Calculated properties

Within MACE-MPA-0 (machine-learned potential), the point defect Tl_In (site 2 of 2) in Gd3InO6 in #148 (1 of 4 replaced) is found to have a substitutional energy of 2.25 eV. Within BEEF-vdW, the (100) surface of Au3Ge2 in P-1 (4.9 Å film) is found to have a work function φ of 5.02 eV. A (1 0 0)-oriented surface of Ca2CdAsSb in #36 (8.8-Å-thick slab) was studied in HSEsol, where its electron affinity equals 2.90 eV. Within r²SCAN, AgGaAl5 in #123 is found to have a unit-cell edge length a of 3.950 angstrom and a c of 7.825 angstrom.